We ran HSE06@PBE on ZnWO4 (P2/c) and found that its calculated band gap is 4.77 eV.

When a Ge substitutional on Si (next to 6 Co and 3 Ti) in TiCoSi (P$\bar{6}$2m, No. 189) (x_Ge = 11.1%) is calculated with LAK, the density of states within about 0.4 eV of the Fermi level is 0.626 states/eV per atom.

We ran PET-OMat-S+D3(BJ) (machine-learned potential) on the (11$\bar{2}$0) facet of InGaAsBi (R3m, No. 160) (film thickness 4.5 Å) and found that its surface energy is 0.49 J/m2.

We ran HSE06@PBE on Li$_2$NbBiO$_6$ (R$\bar{3}$, No. 148) and found that its calculated band gap is 2.81 eV.

When a neutral missing Li atom (next to 4 Ge and 4 Li) in Li$_2$AuGe (F$\bar{4}$3m, No. 216) (32-atom cell, μ$_i$ = μ$_i$(pure element)) is calculated with r²SCAN, the defect formation energy is 1.04 eV.

We ran PBEsol+D3(BJ)+U on a 2D sheet of brucite-type H$_2$ZnO$_2$ (1L) and found that its ionization energy is 4.14 eV.

When a neutral Al interstitial in Ga4Al2P5N (C2) (36-atom cell, from the pure elements) is calculated with GGA-PBEsol, the defect formation energy is 2.47 eV.

When the (100) facet of MnP (Pnma, No. 62) (film thickness 10.3 Å) is calculated with RPBE, the net moment is 0.85 μB/atom.

When Pt$_3$Pd$_2$Ni$_3$Si$_4$ (Pm, No. 6) is calculated with r²SCAN, the density of states within about 0.4 eV of the Fermi level is 0.194 states/eV per atom.

We ran r²SCAN on the (001) facet of FeSi-type CrSi (film thickness 11.4 Å) (remark: doubtful) and found that its density of states within about 0.2 eV of the Fermi level is 0.940 states/eV per atom.

When Hf2ZrTiO8 (Pmmm) is calculated with LAK, the volume is 12.3 Å³/atom.

When CdZnTe$_2$ (R3m, No. 160) is calculated with PET-OMAD-S (machine-learned potential), the energy of formation is -0.37 eV/atom.

We ran r²SCAN on the (010) facet of AlTaO$_4$ (Pbcn, No. 60) (film thickness 5.6 Å) and found that its ionization energy is 7.84 eV.

We ran r²SCAN on Pb substituting for Ga in FeGa (Pm-3m) (1 in 16) and found that its density of states within about 0.4 eV of the Fermi level is 0.766 states/eV per atom, its spin polarisation near the Fermi level is -68.64 % and its largest spin moment on one atom is 2.557 μB.

When the (001) facet of rock-salt NaBr (Fm$\bar{3}$m, No. 225) (film thickness 11.8 Å) is calculated with GGA-PBEsol, the ionization energy is 6.39 eV.

We ran GGA-PBE on the (110) facet of NbP (I4$_1$md, No. 109) (film thickness 8.2 Å) and found that its work function is 3.78 eV.